Li3Mg2SbO6 (space group C2/m, #12), temperature: 300 / Boltzmann equation in PET-MAD, on a structure that the potential relaxed and DFT didn't / Tr(κ_L)/3 at 300 K (BTE, ML interatomic potential): 5.01 W m-1 K-1 / MLIP-BTE lattice thermal conductivity κ_L in the best-conducting direction at 300 K: 5.65 W m-1 K-1 / lowest principal lattice thermal conductivity (LTC) at 300 K from a phonon BTE calculation with a machine learning potential (MLP): 3.77 W m-1 K-1 / ratio of maximum to minimum directional lattice thermal conductivity at 300 K from the Boltzmann transport equation with a machine learning interatomic potential: 1.50 / direction-averaged LTC in the isotopically pure limit at 300 K (MLP-based phonon BTE): 5.04 W m-1 K-1 / mean frequency-normalised phonon linewidth at 300 K from MLIP-based Boltzmann transport: 4.39 %